Calculated properties

According to RPBE-D3//r2SCAN+rVV10, HfCp2Me2 adsorbed on amorphous SiO2 with 2.1 OSiMe3 and 2.1 OH per nm² (coverage 0.69 per nm², intact) (remark: not checked against measurements; one small patch, and a learned potential made the glass; the surface is metastable, as it has a lower form) has an adsorption energy E_ads (negative = exothermic) of -0.80 eV.

At the optB88-vdW//rev-vdW-DF2 level, SiCl2 adsorbed on Si-terminated NiSi2(111) (remark: the same calculation in rev-vdW-DF2 missed its lab check) shows an E_ads (negative if bound) of -1.78 eV and an energy of formation from HCl(g), SiH4(g) and H2(g) of -2.03 eV.